CO/HfN(100) with mixed Hf/N termination / detailed balance with unit sticking on optB88-vdW//rev-vdW-DF2 (remark: the same calculation in rev-vdW-DF2 missed its lab check on binding energies) / log10 of the desorption rate constant in s⁻¹ (200 °C) 3.0 / log10 of the desorption rate constant in s⁻¹ (300 °C) 5.1 / log10 of the desorption rate constant in s⁻¹ (400 °C) 6.5
TiF3/Ti5Si3(0001) with mixed Si/Ti termination / detailed balance with unit sticking on optB88-vdW//rev-vdW-DF2 (remark: the same calculation in rev-vdW-DF2 missed its lab check on binding energies; the program warned about an electronic state) / log10 of the desorption rate constant in s⁻¹ (200 °C) -18.8 / log10 of the desorption rate constant in s⁻¹ (300 °C) -12.4 / log10 of the desorption rate constant in s⁻¹ (400 °C) -8.0
Al(acac)Cl2 adsorbed on Al-terminated Ni2Al3(10-11), acac: acetylacetonate / detailed balance with unit sticking on RPBE//rev-vdW-DF2 (remark: the same calculation in rev-vdW-DF2 missed its lab check on binding energies) / log10 of the desorption rate constant in s⁻¹ (200 °C) 8.9 / log10 of the desorption rate constant in s⁻¹ (300 °C) 10.8 / log10 of the desorption rate constant in s⁻¹ (400 °C) 12.0
Cl adatom on Rh(100) / detailed balance with unit sticking on rev-vdW-DF2 (remark: this method missed its lab check on binding energies) / log10 of the desorption rate constant in s⁻¹ (200 °C) -26.1 / log10 of the desorption rate constant in s⁻¹ (300 °C) -19.0 / log10 of the desorption rate constant in s⁻¹ (400 °C) -14.1
AlH2(Me-amd) adsorbed on Al-terminated θ-CuAl2(001), Me-amd: N,N'-dimethylacetamidinate / detailed balance with unit sticking on r²SCAN+rVV10//rev-vdW-DF2 (remark: the same calculation in rev-vdW-DF2 missed its lab check on binding energies) / log10 of the desorption rate constant in s⁻¹ (300 °C) -1.3 / log10 of the desorption rate constant in s⁻¹ (400 °C) 2.0
CH2NH/RuAl(110) with mixed Al/Ru termination / detailed balance with unit sticking on rev-vdW-DF2 (remark: this method missed its lab check on binding energies) / log10 of the desorption rate constant in s⁻¹ (200 °C) -2.5 / log10 of the desorption rate constant in s⁻¹ (300 °C) 1.0 / log10 of the desorption rate constant in s⁻¹ (400 °C) 3.5
H2 adsorbed on Al/Cu-terminated η2-CuAl(001) (axes b < c < a) / detailed balance with unit sticking on rev-vdW-DF2 (remark: this method missed its lab check on binding energies) / log10 of the desorption rate constant in s⁻¹ (200 °C) 12.0 / log10 of the desorption rate constant in s⁻¹ (300 °C) 12.0 / log10 of the desorption rate constant in s⁻¹ (400 °C) 11.9
adsorbed CH3CHCH2 on Ir(100) / detailed balance with unit sticking on RPBE//rev-vdW-DF2 (remark: the same calculation in rev-vdW-DF2 missed its lab check on binding energies) / log10 of the desorption rate constant in s⁻¹ (200 °C) 10.6 / log10 of the desorption rate constant in s⁻¹ (300 °C) 11.8 / log10 of the desorption rate constant in s⁻¹ (400 °C) 12.6
SiBr2–MoSi2(110) adsorption system (tetragonal substrate, molybdenum/silicon surface termination) / detailed balance with unit sticking on rev-vdW-DF2 (remark: this method missed its lab check on binding energies; some starts fell apart, so it may be short-lived) / log10 of the desorption rate constant in s⁻¹ (200 °C) -14.6 / log10 of the desorption rate constant in s⁻¹ (300 °C) -9.1 / log10 of the desorption rate constant in s⁻¹ (400 °C) -5.3
CH3CH(CH3)NCCH2 on the Ni/Si-terminated NiSi(010) surface (b < a < c setting) / detailed balance with unit sticking on optB88-vdW//rev-vdW-DF2 (remark: the same calculation in rev-vdW-DF2 missed its lab check on binding energies) / log10 of the desorption rate constant in s⁻¹ (200 °C) -10.8 / log10 of the desorption rate constant in s⁻¹ (300 °C) -5.6 / log10 of the desorption rate constant in s⁻¹ (400 °C) -1.9
Hf(N(CH3)2)4 adsorbed on Si-terminated HfSi(210) (axes b < c < a) / detailed balance with unit sticking on optB88-vdW//rev-vdW-DF2 (remark: the same calculation in rev-vdW-DF2 missed its lab check on binding energies) / log10 of the desorption rate constant in s⁻¹ (200 °C) -6.0 / log10 of the desorption rate constant in s⁻¹ (300 °C) -0.8 / log10 of the desorption rate constant in s⁻¹ (400 °C) 2.8
CH2CCHCCH adsorbed on Sc/Si-terminated ScSi(010) (axes c < a < b) / detailed balance with unit sticking on optB88-vdW//rev-vdW-DF2 (remark: the same calculation in rev-vdW-DF2 missed its lab check on binding energies) / log10 of the desorption rate constant in s⁻¹ (200 °C) -18.8 / log10 of the desorption rate constant in s⁻¹ (300 °C) -12.1 / log10 of the desorption rate constant in s⁻¹ (400 °C) -7.5
Ru(acac)2(CO)2 adsorbed on Ru(10-15), acac: acetylacetonate / detailed balance with unit sticking on optB88-vdW//rev-vdW-DF2 (remark: the same calculation in rev-vdW-DF2 missed its lab check on binding energies; some starts fell apart, so it may be short-lived) / log10 of the desorption rate constant in s⁻¹ (200 °C) -16.3 / log10 of the desorption rate constant in s⁻¹ (300 °C) -9.7 / log10 of the desorption rate constant in s⁻¹ (400 °C) -5.1
AlH2Cl on Al-terminated NiAl(100) / detailed balance with unit sticking on optB88-vdW//rev-vdW-DF2 (remark: the same calculation in rev-vdW-DF2 missed its lab check on binding energies) / log10 of the desorption rate constant in s⁻¹ (200 °C) -10.6 / log10 of the desorption rate constant in s⁻¹ (300 °C) -5.9 / log10 of the desorption rate constant in s⁻¹ (400 °C) -2.6
CH3C(CH2)CH3 on the Al-terminated (110) surface of D0₂₃ ZrAl3 / detailed balance with unit sticking on rev-vdW-DF2 (remark: this method missed its lab check on binding energies) / log10 of the desorption rate constant in s⁻¹ (200 °C) 8.5 / log10 of the desorption rate constant in s⁻¹ (300 °C) 10.0 / log10 of the desorption rate constant in s⁻¹ (400 °C) 11.1
CH3CHO adsorbed on Pt(111) / detailed balance with unit sticking on rev-vdW-DF2 (remark: this method missed its lab check on binding energies) / log10 of the desorption rate constant in s⁻¹ (200 °C) 12.4 / log10 of the desorption rate constant in s⁻¹ (300 °C) 13.3 / log10 of the desorption rate constant in s⁻¹ (400 °C) 13.9
adsorbed SiF4 on Si–Ti-terminated C54-TiSi2(131) (lattice constants ordered a < b < c) / detailed balance with unit sticking on r²SCAN+rVV10//rev-vdW-DF2 (remark: the same calculation in rev-vdW-DF2 missed its lab check on binding energies) / log10 of the desorption rate constant in s⁻¹ (200 °C) 9.0 / log10 of the desorption rate constant in s⁻¹ (300 °C) 10.0 / log10 of the desorption rate constant in s⁻¹ (400 °C) 10.6
atomic I adsorbed on Si-terminated Mo5Si3(110) / detailed balance with unit sticking on r²SCAN+rVV10//rev-vdW-DF2 (remark: the same calculation in rev-vdW-DF2 missed its lab check on binding energies) / log10 of the desorption rate constant in s⁻¹ (200 °C) -18.9 / log10 of the desorption rate constant in s⁻¹ (300 °C) -13.1 / log10 of the desorption rate constant in s⁻¹ (400 °C) -9.1
Co(Me-amd)2 adsorbed on Al/Co-terminated CoAl(110), Me-amd: N,N'-dimethylacetamidinate / detailed balance with unit sticking on optB88-vdW//rev-vdW-DF2 (remark: the same calculation in rev-vdW-DF2 missed its lab check on binding energies) / log10 of the desorption rate constant in s⁻¹ (400 °C) -2.2
adsorbed (CH3)2NNH2 on Co(0001) / detailed balance with unit sticking on rev-vdW-DF2 (remark: this method missed its lab check on binding energies) / log10 of the desorption rate constant in s⁻¹ (200 °C) 4.5 / log10 of the desorption rate constant in s⁻¹ (300 °C) 6.8 / log10 of the desorption rate constant in s⁻¹ (400 °C) 8.3
CH2CHNH2/CoSi2(110) with mixed Co/Si termination / detailed balance with unit sticking on optB88-vdW//rev-vdW-DF2 (remark: the same calculation in rev-vdW-DF2 missed its lab check on binding energies) / log10 of the desorption rate constant in s⁻¹ (200 °C) 2.8 / log10 of the desorption rate constant in s⁻¹ (300 °C) 5.5 / log10 of the desorption rate constant in s⁻¹ (400 °C) 7.4